sodium perrhenate (P6₂22, no. 180)
functional: DFT-PBE
ρ: 3.60 g/cm^3
energy above the convex hull of competing phases: 22 meV atom⁻¹
cohesive energy (E_coh): 5.42 eV per atom
experimental value: NaReO4 (I41/a): density 5.39 g/cm³ (298 K)

Li₂SnS₃ (C2/c, no. 15)
functional: DFT (r2SCAN)
ρ: 3.47 g/cm^3
energy above the convex hull of competing phases: 8 meV atom⁻¹
cohesive energy (E_coh): 3.59 eV per atom
experimental value: density 3.507 g/cm³ (monoclinic, X-ray density)

Be₂Al₂Se₅ (C2, no. 5)
functional: r2SCAN+rVV10
ρ: 4.10 g/cm^3
energy above the convex hull of competing phases: 13 meV atom⁻¹
cohesive energy (E_coh): 4.16 eV per atom

Lu3ScO6 (R3)
functional: DFT (r2SCAN)
ρ: 8.45 g/cm^3
energy above the convex hull of competing phases: 48 meV atom⁻¹
cohesive energy (E_coh): 7.22 eV per atom